DFT results

At the RPBE//rev-vdW-DF2 level, Mo(CO)2 adsorbed on Mo(321) precovered with 10.8 N per nm² (1.11 nm² cell) (remark: the same calculation in rev-vdW-DF2 missed its lab check on clean surfaces; the surface itself rearranges; the layer rearranges into a higher form than its reference, and a lower one may exist; the layer has a lower arrangement that the search missed; the search may have missed a lower arrangement of the layer; the clean surface was searched harder than the layer) shows a change in adsorption energy from the clean surface (positive if weaker) of 0.73 eV.
According to RPBE//rev-vdW-DF2, atomic O on Ru (0001) pre-dosed with Me-amd at 3.1 nm⁻² (1.59 nm² cell, Me-amd: N,N'-dimethylacetamidinate) (remark: the same calculation in rev-vdW-DF2 missed its lab check on clean surfaces; the clean surface's cell may differ in width) has a change in adsorption energy from the clean surface (positive if weaker) of 0.18 eV.
According to rev-vdW-DF2, Ni(CO)4 on Al/Ni-terminated NiAl(110) in the presence of preadsorbed nickel (22.4 × 10¹⁴ atoms/cm²) (0.94 nm² surface supercell) (remark: this method missed its lab check on clean surfaces; the surface itself rearranges; an adsorbed state may be short-lived; it may split as it lands) has a change in adsorption energy from the clean surface (positive if weaker) of -1.02 eV.
According to rev-vdW-DF2, OH(ads) on Rh(211) with an initial EtCp coverage of 1.7 per nm² (1.78 nm² surface supercell) (remark: this method missed its lab check on clean surfaces; the clean surface's cell may differ in width) has a change in adsorption energy from the clean surface (positive if weaker) of 0.01 eV.
According to r2SCAN+rVV10//rev-vdW-DF2, AlClI2 on the Al/Co-terminated (110) surface of CoAl at an initial Cl coverage of 6.6 atoms nm⁻² (0.91 nm² surface supercell) (remark: the same calculation in rev-vdW-DF2 missed its lab check on clean surfaces; the energy of spin polarization is rev-vdW-DF2's; the layer rearranges into a higher form than its reference, and a lower one may exist; an adsorbate has partly split; an adsorbed state may be short-lived; the slab's lower magnetic state isn't used) has a change in adsorption energy from the clean surface (positive if weaker) of 2.85 eV.
At the optB88-vdW//rev-vdW-DF2 level, Co(iPr-dad)2 adsorbed on Co/Si-terminated CoSi(100) precovered with 3.8 I per nm² (1.56 nm² cell, iPr-dad: 1,4-diisopropyl-1,4-diazabutadiene) (remark: the same calculation in rev-vdW-DF2 missed its lab check on clean surfaces; the search may have missed a lower arrangement of the layer; it binds differently on the clean surface) shows a change in adsorption energy from the clean surface (positive if weaker) of -0.40 eV.
According to r2SCAN+rVV10//rev-vdW-DF2, Ti(N(CH3)2)3Cp adsorbed on Si-terminated C54-TiSi2(111) precovered with 13.2 H per nm² (1.82 nm² surface supercell) (remark: the same calculation in rev-vdW-DF2 missed its lab check on clean surfaces; the search may have missed a lower arrangement of the layer; may include a further rebuilding of the surface; it binds differently on the clean surface) has a change in adsorption energy from the clean surface (positive if weaker) of 0.62 eV.
At the optB88-vdW//rev-vdW-DF2 level, Ir(PF3)4 adsorbed on the Ir(111) surface precovered with 5.0 × 10^14 P atoms/cm² (1.61 nm² surface supercell) (remark: the same calculation in rev-vdW-DF2 missed its lab check on clean surfaces; an adsorbed state may be short-lived; the clean surface was searched harder than the layer) shows a change in adsorption energy from the clean surface (positive if weaker) of 0.44 eV.
According to optB88-vdW//rev-vdW-DF2, SiH3SiH2/Si-terminated CoSi2(111) with an Cl precoverage of 9.0 nm⁻² (1.12 nm² surface supercell) (remark: the same calculation in rev-vdW-DF2 missed its lab check on clean surfaces; the layer rearranges into a higher form than its reference, and a lower one may exist; an adsorbed state may be short-lived; a bond is so stretched that an adsorbate may be little more than its pieces; may include a further rebuilding of the surface; the clean surface was searched harder than the layer) has a change in adsorption energy from the clean surface (positive if weaker) of 1.88 eV.
At the r2SCAN+rVV10//rev-vdW-DF2 level, Al(CH3)2 adsorbed on a RuAl(100) slab, Al-terminated and precovered with 2.5 EtCp per nm² (1.61 nm² surface supercell) (remark: the same calculation in rev-vdW-DF2 missed its lab check on clean surfaces; the layer rearranges into a higher form than its reference, and a lower one may exist; an adsorbed state may be short-lived; the search may have missed a lower arrangement of the layer; the clean surface's cell may differ in width) shows a change in adsorption energy from the clean surface (positive if weaker) of 0.52 eV.
According to rev-vdW-DF2, H2O adsorbed on Si-terminated IrSi(011) (axes b < a < c) precovered with 5.1 OH per nm² (1.57 nm² surface supercell) (remark: this method missed its lab check on clean surfaces; it binds differently on the clean surface) has a change in adsorption energy from the clean surface (positive if weaker) of 0.02 eV.